Relaxed structures from a DFT study of interstitial H near the interface of Al2O3 on In-terminated InP(001)

They can include metastable forms and reference structures, such as a clean host or a free molecule. Learned potentials proposed many of the starting structures, and made any amorphous part.

A periodic cell (Al58H3In56O98P48, charge -1), relaxed in r2SCAN:
263
Lattice="11.8136 0 0 0 11.8136 0 0.3338 0.4991 31.6408" pbc="T T T"
In 0.383 0.137 0.026
In 6.444 5.611 0.046
O 7.531 10.613 0.024
In 8.989 3.039 0.235
In 2.7 3.213 0.225
In 11.585 6.193 0.172
In 5.947 0.078 0.354
In 8.811 9.128 0.649
In 2.883 9.131 0.975
P 4.471 4.67 1.542
P 7.372 1.718 1.69
P 10.296 4.623 1.742
P 7.288 7.417 1.747
P 10.506 10.691 1.729
P 1.465 1.651 1.819
P 1.374 7.394 1.829
P 4.504 10.655 2.037
In 5.862 3.214 3.145
In 8.921 0.224 3.165
In 11.79 3.143 3.215
In 3.058 6.043 3.206
In 11.771 9.082 3.224
In 8.82 6.065 3.253
In 5.946 8.961 3.304
In 2.909 0.291 3.394
P 4.494 1.733 4.746
P 10.319 1.697 4.733
P 1.529 4.587 4.677
P 7.351 4.593 4.729
P 10.338 7.552 4.7
P 7.462 10.517 4.669
P 4.412 7.555 4.763
P 1.471 10.499 4.757
In 11.862 6.084 6.149
In 5.963 0.173 6.159
In 11.802 0.195 6.192
In 8.848 3.145 6.214
In 2.976 3.154 6.222
In 5.92 6.087 6.22
In 8.895 9.046 6.191
In 2.954 9.053 6.236
P 7.404 1.642 7.692
P 1.497 1.655 7.672
P 4.45 4.617 7.704
P 10.372 4.621 7.652
P 1.487 7.552 7.685
P 7.409 7.579 7.674
P 4.471 10.532 7.665
P 10.357 10.515 7.685
In 11.832 3.134 9.15
In 8.908 6.104 9.138
In 2.986 0.186 9.152
In 8.89 0.174 9.171
In 5.934 3.133 9.165
In 2.974 6.09 9.167
In 5.93 9.049 9.161
In 11.825 9.03 9.16
P 10.38 1.645 10.642
P 4.458 1.661 10.641
P 1.482 4.627 10.634
P 7.435 4.624 10.612
P 4.473 7.542 10.637
P 1.494 10.516 10.616
P 7.417 10.508 10.644
P 10.372 7.55 10.659
In 5.974 0.211 12.119
In 2.967 3.154 12.093
In 8.913 3.157 12.096
In 5.984 6.091 12.132
In 2.951 9.008 12.068
In 8.88 9.019 12.13
In 11.84 11.964 12.143
In 11.842 6.076 12.168
P 4.467 10.47 13.474
P 1.49 1.693 13.568
P 7.455 1.711 13.582
P 4.487 4.592 13.565
P 10.38 4.574 13.643
P 1.494 7.589 13.63
P 10.329 10.493 13.616
P 7.465 7.531 13.655
In 3.032 11.987 14.902
In 3.045 6.099 15.02
In 5.978 9.121 15.022
In 8.92 0.244 15.1
In 5.929 3.119 15.096
In 11.736 8.977 15.142
In 11.796 3.055 15.164
In 8.918 6.007 15.177
P 4.655 1.36 16.45
P 1.418 10.668 16.366
P 1.625 4.557 16.46
P 4.578 7.551 16.49
P 7.307 10.702 16.49
P 10.436 1.526 16.715
P 7.398 4.539 16.659
P 10.438 7.392 16.749
In 3.045 2.806 17.633
In 2.923 9.059 17.56
In 8.801 9.08 17.699
In 6.346 6.449 18.014
In 8.828 2.912 18.153
In 0.504 6.01 18.203
In 0.447 12.086 18.292
O 1.437 7.824 18.377
In 6.037 12.021 18.524
O 7.187 8.179 18.661
O 1.447 2.041 18.771
O 4.382 3.251 19.139
O 7.741 1.366 19.167
H 9.615 4.02 19.228
O 2.458 10.122 19.333
O 8.573 10.254 19.426
O 3.42 6 19.636
O 5.469 10.171 19.735
O 4.23 0.646 19.761
Al 1.108 8.724 19.846
O 0.644 4.687 19.864
O 6.091 5.637 19.944
O 11.261 9.347 19.939
Al 4.559 4.755 19.957
Al 1.059 2.979 20.209
Al 7.071 9.309 20.17
O 11.54 11.792 20.192
Al 3.833 10.799 20.285
Al 10.047 10.715 20.357
Al 4.31 2.203 20.738
O 11.88 7.168 20.752
Al 7.933 1.454 20.98
O 11.364 2.527 20.991
O 6.191 2.192 21.113
Al 3.137 6.807 21.121
O 2.352 8.339 21.101
O 2.523 2.968 21.204
O 7.34 7.828 21.258
O 9.507 0.514 21.358
Al 0.453 5.607 21.363
Al 6.214 6.55 21.493
O 4.684 4.013 21.576
Al 10.887 8.446 21.586
O 8.493 3.109 21.686
O 9.59 9.707 21.745
H 7.143 9.971 21.709
Al 11.329 0.865 21.836
O 3.142 10.685 21.99
Al 10.225 3.336 22.117
Al 6.656 3.66 22.116
O 2.122 5.67 22.101
O 4.577 6.901 22.133
O 7.299 12.111 22.228
O 10.902 4.982 22.335
O 4.206 1.216 22.358
O 1.201 0.949 22.57
Al 3.042 4.094 22.58
O 6.892 5.369 22.603
Al 8.288 8.7 22.624
Al 2.167 9.283 22.604
O 9.802 7.489 22.674
O 0.355 9.179 22.653
Al 5.882 1.126 22.822
Al 8.912 11.537 23.033
Al 2.801 12.151 23.021
O 10.811 11.571 23.312
O 10.939 2.372 23.436
O 6.433 2.717 23.59
Al 10.238 6.098 23.617
O 1.579 3.774 23.766
O 2.883 8.141 23.789
O 4.123 4.789 23.858
Al 3.807 6.596 23.936
O 8.491 10.044 23.949
Al 1 2.093 23.963
O 7.532 7.753 24.05
Al 11.774 10.304 23.991
O 8.768 1.165 24.19
Al 7.293 6.026 24.223
O 1.802 10.401 24.249
O 8.956 5.213 24.434
O 2.743 1.302 24.546
O 6.051 0.485 24.588
O 11.719 6.411 24.57
Al 7.257 1.774 24.806
Al 1.157 5.136 24.878
O 5.24 6.824 24.943
Al 10.254 1.645 25.077
Al 2.409 9.031 25.25
Al 8.163 8.972 25.319
O 12.032 1.479 25.424
Al 5.024 4.724 25.388
O 6.79 4.83 25.441
O 2.605 5.966 25.402
O 11.001 9.585 25.407
O 6.327 9.605 25.666
O 9.442 7.59 25.77
Al 8.488 4.132 25.891
Al 11.381 7.804 25.867
O 10.161 3.322 25.964
Al 5.984 11.289 26.026
Al 3.637 1.519 26.052
O 4.552 3.103 26.125
Al 5.404 8.176 26.093
O 7.743 2.516 26.287
O 1.263 8.355 26.376
O 3.739 8.824 26.369
O 9.706 0.462 26.501
O 1.003 4.333 26.472
O 4.491 11.908 26.738
Al 10.28 10.521 26.888
Al 0.707 1.031 27.02
O 8.62 9.697 26.956
Al 2.626 5.149 27.129
O 4.518 5.432 27.078
Al 11.364 3.616 27.238
O 11.154 6.548 27.177
Al 9.396 6.61 27.23
O 12.064 11.211 27.23
O 2.339 1.555 27.304
O 6.602 7.535 27.328
O 8.7 5.021 27.447
O 6.849 12.091 27.383
Al 8.373 1.23 27.57
Al 2.627 8.17 27.761
Al 4.808 3.746 27.88
O 11.476 2.029 28.067
O 1.998 6.492 28.118
Al 5.595 6.376 28.321
Al 7.836 8.77 28.326
O 3.061 3.888 28.389
O 10.894 9.383 28.393
Al 5.308 0.505 28.485
Al 0.345 6.145 28.531
O 4.241 7.716 28.546
O 4.839 2.185 28.601
O 6.227 4.642 28.627
O 8.963 7.393 28.7
O 8.74 2.633 28.756
O 11.648 4.468 28.82
O 2.015 9.601 28.843
Al 0.403 10.431 28.777
Al 3.021 2.029 28.93
Al 7.953 4.207 28.907
O 6.448 9.729 28.996
O 9.035 12.032 29.032
O 3.638 12.039 29.309
Al 10.418 1.296 29.375
Al 10.18 8.332 29.7
Al 5.27 8.611 29.672
O 11.635 7.132 29.805
O 8.725 9.473 29.873
Al 7.765 11.008 29.869
O 11.66 11.775 29.856
O 6.341 12.173 29.95
O 6.099 7.066 30.003
Al 3.024 10.581 29.955
O 1.71 2.208 30.149
Al 0.491 3.494 30.168
O 8.129 4.764 30.63
O 10.849 2.489 30.744
O 4.201 9.484 30.713
H 4.27 2.897 30.919
O 1.233 4.723 31.212
O 2.057 10.876 31.387
O 10.444 8.275 31.49

A periodic cell (Al58H3In56O98P48, charge -1), relaxed in r2SCAN:
263
Lattice="11.8136 0 0 0 11.8136 0 0.3338 0.4991 31.6408" pbc="T T T"
In 0.402 0.153 0.019
In 6.461 5.62 0.046
O 7.526 10.604 0.021
In 8.997 3.049 0.24
In 2.7 3.223 0.224
In 11.601 6.194 0.186
In 5.95 0.082 0.34
In 8.817 9.127 0.637
In 2.89 9.142 0.966
P 4.474 4.686 1.54
P 7.371 1.726 1.685
P 10.508 10.703 1.718
P 1.465 1.665 1.824
P 10.298 4.634 1.754
P 1.381 7.412 1.837
P 7.291 7.429 1.754
P 4.504 10.674 2.035
In 5.863 3.226 3.138
In 8.922 0.233 3.156
In 11.79 3.156 3.221
In 3.063 6.059 3.207
In 11.771 9.101 3.219
In 8.823 6.082 3.257
In 5.946 8.979 3.299
In 2.911 0.307 3.394
P 10.312 1.711 4.734
P 4.491 1.755 4.748
P 1.527 4.609 4.682
P 7.346 4.611 4.729
P 10.337 7.575 4.703
P 7.458 10.538 4.67
P 4.411 7.577 4.765
P 1.466 10.521 4.758
In 5.96 0.196 6.158
In 11.797 0.217 6.191
In 2.973 3.177 6.222
In 8.843 3.166 6.211
In 5.917 6.108 6.216
In 11.858 6.109 6.15
In 2.95 9.075 6.232
In 8.892 9.069 6.189
P 1.488 1.682 7.674
P 7.396 1.67 7.695
P 4.442 4.646 7.707
P 10.361 4.648 7.653
P 1.48 7.583 7.688
P 7.402 7.604 7.675
P 10.347 10.544 7.688
P 4.461 10.559 7.667
In 11.825 3.166 9.147
In 8.896 6.131 9.139
In 2.974 0.213 9.151
In 8.882 0.205 9.171
In 5.927 3.164 9.165
In 2.965 6.12 9.167
In 5.922 9.077 9.156
In 11.82 9.066 9.159
P 4.443 1.696 10.638
P 10.369 1.682 10.644
P 1.47 4.661 10.635
P 7.419 4.658 10.623
P 4.461 7.578 10.639
P 7.403 10.541 10.644
P 1.477 10.557 10.629
P 10.365 7.583 10.652
In 5.955 0.245 12.11
In 2.955 3.187 12.09
In 8.908 3.196 12.099
In 5.957 6.123 12.137
In 2.938 9.041 12.069
In 8.877 9.056 12.116
In 11.828 0.204 12.156
In 11.829 6.115 12.165
P 4.436 10.524 13.478
P 7.437 1.748 13.574
P 1.469 1.759 13.588
P 4.453 4.631 13.579
P 1.488 7.617 13.632
P 7.464 7.563 13.638
P 10.315 10.532 13.616
P 10.37 4.619 13.65
In 3.005 12.047 14.915
In 5.973 9.158 14.972
In 8.892 0.279 15.085
In 5.914 3.158 15.083
In 2.974 6.089 15.058
In 11.734 9.014 15.128
In 11.82 3.165 15.2
In 8.912 6.055 15.182
P 4.595 7.56 16.43
P 1.38 10.725 16.368
P 4.61 1.451 16.456
P 7.251 10.755 16.479
P 1.54 4.676 16.609
P 10.389 1.614 16.684
P 7.393 4.558 16.655
P 10.448 7.436 16.74
In 2.943 9.084 17.425
In 8.793 9.118 17.571
In 3.033 2.917 17.687
In 6.291 6.428 17.991
In 0.324 0.395 18.23
In 8.813 2.964 18.188
O 1.446 7.923 18.327
In 5.996 0.336 18.5
In 0.408 6.144 18.471
O 7.263 8.11 18.627
O 1.492 2.005 18.799
O 7.735 1.392 19.161
O 4.429 3.264 19.175
H 9.599 4.064 19.27
O 2.64 10.11 19.265
O 8.582 10.251 19.372
O 3.392 5.959 19.65
Al 1.262 8.982 19.712
O 4.243 0.656 19.753
O 5.591 10.251 19.815
O 0.698 4.572 19.908
Al 7.1 9.302 19.949
Al 4.587 4.769 20.009
O 6.066 5.78 19.983
O 11.362 9.315 19.962
O 11.53 11.761 20.151
Al 1.101 2.892 20.264
Al 3.9 10.823 20.331
Al 10.061 10.667 20.357
O 11.613 6.882 20.578
Al 4.305 2.157 20.808
Al 7.912 1.392 20.981
O 11.375 2.456 21
Al 3.058 6.779 21.117
O 2.16 8.251 21.058
O 6.187 2.121 21.153
O 2.575 2.925 21.247
O 9.481 0.441 21.338
Al 0.403 5.475 21.39
O 7.106 8.228 21.407
Al 6.162 6.698 21.546
Al 10.88 8.289 21.459
O 4.733 3.988 21.605
O 9.507 9.512 21.597
O 8.484 3.046 21.691
Al 11.376 0.809 21.868
O 3.063 10.566 21.906
Al 10.22 3.244 22.136
Al 6.635 3.649 22.129
O 2.071 5.639 22.113
O 4.5 6.921 22.125
O 7.26 11.927 22.173
O 4.205 1.045 22.387
O 10.902 4.871 22.42
O 1.25 0.868 22.59
Al 3.038 4.078 22.612
O 6.893 5.424 22.555
O 9.788 7.347 22.622
Al 2.057 9.204 22.578
Al 8.421 8.559 22.705
O 0.24 8.968 22.66
Al 5.883 1.028 22.844
Al 8.896 11.526 23.036
O 10.769 11.449 23.212
Al 2.838 11.883 23.214
O 10.94 2.249 23.418
O 6.446 2.671 23.583
Al 10.252 6.036 23.673
O 1.583 3.729 23.772
O 2.872 8.171 23.783
O 4.122 4.804 23.851
O 8.538 9.968 23.886
Al 11.677 10.178 23.93
Al 1.078 2.01 23.971
Al 3.768 6.626 23.972
O 7.562 7.702 24.066
O 1.631 10.425 24.08
O 8.768 1.128 24.181
Al 7.284 5.984 24.225
O 8.938 5.161 24.432
H 3.853 10.634 24.498
O 6.104 0.456 24.599
O 2.734 1.299 24.589
O 11.752 6.383 24.577
Al 7.265 1.759 24.824
Al 1.177 5.098 24.878
O 5.265 6.807 24.914
Al 10.265 1.635 25.088
Al 2.683 9.345 25.157
Al 8.216 8.952 25.34
O 12.038 1.471 25.432
Al 5.012 4.736 25.39
O 6.782 4.796 25.44
O 2.618 5.943 25.4
O 10.991 9.568 25.426
O 9.475 7.559 25.72
O 6.419 9.59 25.66
Al 11.55 7.839 25.85
O 10.182 3.319 25.949
Al 8.499 4.123 25.903
Al 5.941 11.252 26.013
Al 3.636 1.526 26.078
O 4.546 3.115 26.133
Al 5.485 8.161 26.061
O 7.769 2.506 26.292
O 1.424 8.5 26.258
O 3.864 8.804 26.388
O 9.715 0.452 26.498
O 1.019 4.328 26.482
O 4.503 11.939 26.786
Al 10.315 10.515 26.913
Al 0.718 1.043 27.031
O 8.671 9.671 26.971
Al 2.643 5.162 27.133
O 4.533 5.448 27.078
Al 11.374 3.622 27.238
Al 9.465 6.633 27.204
O 11.232 6.634 27.174
O 12.074 11.225 27.241
O 2.345 1.572 27.337
O 6.637 7.523 27.328
O 8.76 5.032 27.439
O 6.858 12.07 27.367
Al 8.377 1.209 27.572
Al 2.676 8.206 27.678
Al 4.827 3.765 27.883
O 11.482 2.044 28.074
O 2.017 6.536 28.071
Al 5.605 6.393 28.327
Al 7.864 8.752 28.335
O 3.081 3.915 28.408
O 10.936 9.395 28.421
Al 5.329 0.53 28.481
Al 0.386 6.175 28.537
O 4.865 2.212 28.616
O 6.258 4.66 28.616
O 4.252 7.703 28.583
O 9.015 7.39 28.688
O 8.755 2.633 28.752
O 11.66 4.498 28.811
O 2.061 9.633 28.82
Al 0.443 10.448 28.788
Al 7.985 4.223 28.901
Al 3.044 2.05 28.952
O 6.48 9.722 29
O 9.047 12.028 29.033
O 3.663 12.076 29.343
Al 10.417 1.313 29.376
Al 10.213 8.332 29.707
Al 5.286 8.616 29.678
O 11.676 7.145 29.821
O 8.751 9.465 29.884
Al 3.054 10.598 29.949
Al 7.773 10.997 29.863
O 11.674 11.799 29.858
O 6.365 12.182 29.94
O 6.145 7.083 30.005
O 1.721 2.237 30.163
Al 0.493 3.515 30.162
O 8.149 4.774 30.628
O 10.853 2.511 30.742
O 4.234 9.512 30.721
H 4.279 2.9 30.933
O 1.236 4.74 31.213
O 2.062 10.877 31.374
O 10.449 8.258 31.504

A periodic cell (Al58H3In56O98P48, charge -1), relaxed in r2SCAN:
263
Lattice="11.8136 0 0 0 11.8136 0 0.3338 0.4991 31.6408" pbc="T T T"
In 0.556 0.129 0.043
In 8.987 3.002 0.059
In 11.513 6.269 0.134
O 7.915 10.861 0.083
In 2.772 3.306 0.18
In 6.087 11.82 0.492
In 8.934 9.235 0.843
In 2.959 9.052 1.008
P 10.276 4.615 1.649
P 4.523 4.754 1.554
P 7.435 1.782 1.696
P 7.327 7.493 1.738
P 1.571 1.717 1.802
P 1.357 7.383 1.837
P 10.662 10.776 1.824
P 4.552 10.61 2.076
In 11.828 3.199 3.145
In 5.912 3.282 3.127
In 8.992 0.304 3.173
In 3.074 6.069 3.215
In 8.862 6.089 3.206
In 0.051 9.108 3.279
In 2.978 0.331 3.381
In 6.001 8.968 3.37
P 4.552 1.786 4.73
P 10.382 1.78 4.729
P 1.545 4.617 4.672
P 7.396 4.654 4.722
P 10.366 7.582 4.687
P 7.52 10.578 4.668
P 4.429 7.581 4.786
P 1.547 10.56 4.779
In 6.016 0.234 6.149
In 0.081 6.135 6.139
In 11.848 0.258 6.177
In 3.013 3.194 6.199
In 8.896 3.215 6.203
In 5.958 6.128 6.221
In 8.942 9.094 6.179
In 3.011 9.112 6.256
P 1.531 1.716 7.667
P 7.444 1.715 7.68
P 4.474 4.665 7.692
P 10.403 4.692 7.653
P 1.512 7.617 7.676
P 7.44 7.641 7.663
P 4.518 10.607 7.668
P 10.392 10.582 7.668
In 3.015 0.251 9.143
In 11.867 3.204 9.132
In 3 6.151 9.144
In 8.937 6.176 9.13
In 5.968 9.115 9.147
In 11.855 9.105 9.148
In 8.925 0.244 9.152
In 5.964 3.195 9.152
P 4.473 1.739 10.63
P 10.402 1.73 10.623
P 1.505 4.703 10.618
P 7.457 4.698 10.599
P 4.492 7.615 10.609
P 10.396 7.63 10.646
P 1.509 10.6 10.613
P 7.44 10.588 10.626
In 2.964 9.071 12.039
In 5.985 0.284 12.09
In 11.86 0.257 12.131
In 2.984 3.236 12.078
In 8.941 3.241 12.082
In 5.997 6.168 12.101
In 11.864 6.154 12.147
In 8.905 9.107 12.105
P 4.455 10.559 13.444
P 7.459 1.794 13.547
P 4.5 4.679 13.548
P 1.484 1.82 13.578
P 10.386 4.68 13.634
P 7.478 7.611 13.611
P 1.511 7.667 13.61
P 10.345 10.597 13.584
In 3.02 0.268 14.869
In 5.985 9.196 14.945
In 3.035 6.159 15.002
In 8.903 0.32 15.052
In 5.945 3.205 15.062
In 11.713 9.041 15.101
In 11.793 3.203 15.185
In 8.975 6.168 15.176
P 1.38 10.777 16.323
P 4.669 1.438 16.407
P 4.595 7.629 16.437
P 7.283 10.775 16.448
P 1.656 4.656 16.528
P 7.446 4.595 16.612
P 10.369 1.663 16.676
P 10.53 7.478 16.734
In 2.971 9.213 17.422
In 8.833 9.118 17.51
In 3.045 2.828 17.624
In 6.324 6.436 17.924
In 0.29 0.404 18.182
In 8.801 2.991 18.21
O 1.504 8.005 18.316
In 6.051 0.317 18.448
In 1.135 6.024 18.596
O 7.29 8.111 18.562
O 1.459 2.02 18.762
O 4.367 3.367 19.121
O 7.726 1.401 19.18
H 9.514 4.077 19.338
O 2.627 10.213 19.288
O 8.569 10.253 19.327
O 4.315 0.71 19.725
O 3.143 5.991 19.688
Al 1.279 9.016 19.734
O 5.597 10.248 19.779
O 5.892 5.904 19.918
Al 7.106 9.281 19.89
O 11.384 9.343 19.95
O 0.618 4.546 19.964
Al 4.46 4.859 19.991
O 11.462 11.789 20.1
Al 1.041 2.863 20.249
Al 10.038 10.645 20.314
Al 3.946 10.875 20.308
Al 4.326 2.283 20.72
O 11.842 6.976 20.679
Al 7.868 1.416 21.004
O 11.311 2.435 20.986
O 6.191 2.265 21.143
O 2.277 8.388 21.076
O 2.506 2.922 21.206
Al 2.972 6.825 21.227
O 9.417 0.406 21.341
Al 0.368 5.48 21.438
O 7.098 8.22 21.355
Al 6.121 6.713 21.524
Al 10.949 8.323 21.475
O 9.523 9.486 21.547
O 4.6 4.062 21.559
O 8.496 3.056 21.711
Al 11.298 0.785 21.818
O 3.172 10.667 21.981
O 4.466 6.874 22.128
Al 10.212 3.238 22.157
Al 6.755 3.661 22.196
O 2.034 5.632 22.182
O 7.17 12.023 22.243
O 4.163 1.256 22.272
O 10.843 4.874 22.414
O 1.184 0.878 22.523
O 6.852 5.441 22.535
Al 3.003 4.05 22.589
O 9.832 7.365 22.605
Al 8.436 8.549 22.649
O 0.308 9.082 22.642
Al 2.13 9.279 22.627
Al 5.789 1.157 22.874
Al 8.873 11.551 23.04
Al 2.814 12.152 22.958
O 10.779 11.452 23.205
O 10.965 2.28 23.436
O 6.494 2.674 23.639
Al 10.155 6.019 23.664
O 1.56 3.697 23.76
O 2.832 8.077 23.764
O 8.507 9.972 23.811
O 4.098 4.702 23.897
Al 1.001 2.005 23.957
Al 3.766 6.525 24.018
O 7.575 7.706 23.994
Al 11.722 10.216 23.966
O 8.799 1.21 24.079
O 1.738 10.306 24.235
Al 7.11 6.041 24.262
O 8.837 5.173 24.433
O 2.728 1.191 24.519
O 5.591 0.602 24.615
O 11.652 6.345 24.582
Al 1.113 5.086 24.85
O 5.292 6.885 24.814
Al 7.229 1.52 24.873
Al 10.229 1.636 25.101
Al 2.348 8.941 25.242
Al 8.116 8.981 25.269
O 12.016 1.409 25.407
Al 5.005 4.396 25.373
O 6.705 4.759 25.42
O 2.542 5.949 25.37
O 10.945 9.554 25.396
H 7.608 11.775 25.479
O 6.332 9.572 25.588
O 9.394 7.578 25.729
Al 8.409 4.08 25.871
Al 11.305 7.753 25.864
Al 3.813 1.238 25.955
O 10.136 3.3 25.976
Al 5.378 8.181 26.04
Al 6.184 11.291 26.09
O 4.607 2.866 26.161
O 7.732 2.449 26.263
O 0.985 4.259 26.429
O 1.19 8.292 26.376
O 3.681 8.708 26.351
O 9.714 0.472 26.506
O 8.566 9.704 26.898
Al 10.233 10.519 26.873
O 4.625 11.728 26.853
Al 0.785 0.94 26.958
O 4.452 5.257 26.961
Al 2.579 5.044 27.114
O 2.44 1.353 27.232
Al 11.371 3.55 27.223
O 11.04 6.513 27.18
Al 9.271 6.623 27.209
O 6.527 7.423 27.222
O 12.058 11.147 27.21
O 8.584 5.029 27.409
Al 8.381 1.281 27.62
Al 2.567 8.04 27.732
O 6.92 12.057 27.669
Al 4.766 3.581 27.895
O 11.581 1.964 28.036
O 1.891 6.382 28.084
Al 5.517 6.277 28.215
O 3.012 3.745 28.337
Al 7.644 8.843 28.255
O 10.798 9.409 28.397
Al 12.048 6.105 28.525
O 4.124 7.489 28.522
O 6.116 4.585 28.616
O 8.821 7.456 28.649
Al 5.337 12.129 28.597
O 4.844 2.047 28.7
O 6.082 9.614 28.671
Al 0.411 10.33 28.735
O 8.568 2.686 28.785
O 11.635 4.404 28.803
O 1.984 9.468 28.85
Al 3.031 1.853 28.884
Al 7.849 4.249 28.883
O 9.224 12.128 29.067
Al 10.699 1.178 29.397
O 3.62 11.903 29.364
Al 5.144 8.483 29.572
Al 10.002 8.388 29.655
O 11.464 7.093 29.781
O 8.48 9.546 29.761
O 6.081 7.017 29.917
O 11.836 11.673 29.875
Al 2.993 10.443 29.981
Al 7.986 11.216 29.954
O 1.756 2.135 30.14
Al 0.578 3.473 30.137
O 6.349 11.959 30.126
O 8.105 4.829 30.594
O 10.941 2.446 30.708
O 4.137 9.299 30.718
H 4.348 3.081 30.853
O 1.278 4.726 31.169
O 10.377 8.416 31.413
O 2.103 10.782 31.457
In 6.788 6.19 31.637
